DFT results

Compound  Space group  Functional  Remark  Conduction-band effective mass [mₑ]
ordered GeS₀.₂₅Se₀.₅Te₀.₂₅  Pm, no. 6  MS2  doubtful  0.36